compound & space group & functional & remark & incompressibility [GPa] & measured \\
\hline
tetragonal Fe$_{2}$Mn$_{4}$Ni$_{3}$Pt & P4mm & PBEsol & - & 211 & - \\
orthorhombic AlCaGa$_{2}$InIr & Pmma & SevenNet-l3i5 (machine-learned potential) & - & 73 & - \\
Ti3Pt2NiAl3 & P-62m & HSE06 & - & 172 & - \\
tetragonal Fe$_{7}$MnNi$_{3}$Pt$_{3}$ & P4mm & SevenNet-0 (machine-learned potential) & doubtful: the cell is unstable against strain in DFT & 185 & - \\
monoclinic Sb$_{2}$Se$_{5}$ & C2/m & SevenNet-l3i5+D3(BJ) (machine-learned potential) & - & 15 & - \\
monoclinic Li$_{8}$O$_{16}$SeTe$_{3}$ & P2 & PBEsol & - & 73 & - \\
monoclinic Nb$_{2}$Ni$_{7}$ & C2/m & MACE-MPA-0 (machine-learned potential) & - & 228 & - \\
orthorhombic GeSSe & Pmm2 & optB88-vdW & doubtful: it relaxed to a cell whose proportions differ from the given one's by over 8% & 27 & - \\
Sc4Sb2PS & Cmmm & HSE06 & - & 83 & - \\
hexagonal LuO$_{6}$ScY$_{2}$ & P$\bar{6}$m2 & PBEsol & - & 156 & - \\
Ti5Pt5Ge2Si3 & Imm2 & SevenNet-l3i5 (machine-learned potential) & - & 153 & - \\
monoclinic Ca$_{3}$Ga$_{4}$Mg$_{2}$ & C2/m & MACE-MPA-0 (machine-learned potential) & - & 34 & - \\
ScZrInGa & P4mm & PET-MAD-S 1.6 (machine-learned potential) & - & 80 & - \\
WMnFeAl & F-43m & r²SCAN & - & 265 & - \\
monoclinic Mg$_{3}$Rh$_{2}$Zn$_{4}$ & C2/m & PET-OMat-S (machine-learned potential) & - & 90 & - \\
monoclinic Au$_{2}$Bi$_{2}$InSb & Cm & MACE-MPA-0 (machine-learned potential) & - & 53 & - \\
Pd4Pt4Si & Cm & PET-MAD-S 1.6 (machine-learned potential) & - & 125 & - \\
monoclinic AuCuF$_{6}$ & P2$_{1}$/c & r²SCAN & - & 24 & - \\
PbZnSeTe & P3m1 & rVV10 & - & 26 & - \\
orthorhombic AsCoFeLaN & Cmc2$_{1}$ & MACE-MPA-0 (machine-learned potential) & - & 112 & - \\
orthorhombic Mo$_{2}$Nb$_{3}$W & Cmmm & MACE-MPA-0 (machine-learned potential) & - & 256 & - \\
La3RhAl3Ge2 & P-62m & PBEsol & - & 83 & - \\
tetragonal Pt$_{4}$Rh$_{4}$W & I4/mmm & MACE-MPA-0 (machine-learned potential) & - & 264 & - \\
corundum-type O$_{3}$Ti$_{2}$ & - & PBEsol & - & 234 & bulk modulus 208 GPa \\